Computed values

* C6H18AlCl3N2 (Pnma): r²SCAN+D3(BJ) (remark: doubtful) directionally averaged hole effective mass (harmonic mean) 3.018 m_0
* silicon dioxide (SiO2) (#182), ε_[0001] = -1.6%, uniaxial: DFT-HSE06 (remark: doubtful) directionally averaged hole effective mass (harmonic mean) 1.560 m_0
* C34H16 (#14), -2.25% (001) biaxial strain: r²SCAN+rVV10 directionally averaged hole effective mass (harmonic mean) 2.301 m_0, E_strain 0.598 meV/atom, half-trace of the in-plane stress tensor (compression negative) -0.491 GPa
* La2OS2 (#129): DFT-r2SCAN directionally averaged hole effective mass (harmonic mean) 1.192 m_0